First-principles data

Sr3Si2Sb4 (space group C2/c)
functional: PBEsol
bulk modulus B: 36 GPa